* Ta6Mo, (10-11) surface slab, approximately 8 Å thick, {653} in cubic notation, with vanadium replacing the outermost tantalum: HSE06 hybrid DFT computed electronic band gap 0.0 eV